{"formula": "rhombohedral B₂NP(11-20)", "sg": "No. 160", "case": "slab thickness = 8.7 Å", "xc": "DFT-LDA", "ionization energy [eV]": 5.07}
{"formula": "monoclinic Mg₅Se₂Te₃(100)", "sg": "No. 12", "case": "slab thickness = 13.7 Å", "xc": "PBE0@PBE", "ionization energy [eV]": 6.05}
{"formula": "trigonal Zn₂BeSSe₂(11-20)", "sg": "No. 156", "case": "slab thickness = 5.7 Å", "xc": "r2SCAN meta-GGA", "ionization energy [eV]": 6.17}
{"formula": "monoclinic VNbO₅(010)", "sg": "No. 8", "case": "slab thickness = 7.4 Å", "xc": "GGA-PBEsol", "ionization energy [eV]": 6.96}
{"formula": "WSSe", "case": "neutral antisite sulfur on the tungsten sublattice in a sheet, calculated in a cell of 36 atoms", "xc": "GGA-PBE", "remark": "doubtful", "ionization energy [eV]": 4.75}
{"formula": "hexagonal BiTeCl", "sg": "No. 186", "case": "atomically thin sheet, 2L", "xc": "DFT-LDA", "remark": "doubtful", "ionization energy [eV]": 7.04}
{"formula": "monoclinic GaInPAs(010)", "sg": "No. 6", "case": "slab thickness = 6.1 Å", "xc": "HSE06@PBE", "ionization energy [eV]": 5.53}
{"formula": "Al5NP4", "sg": "Imm2", "case": "(100) surface, 3.7 Å film", "xc": "HSE06@PBE", "ionization energy [eV]": 6.43}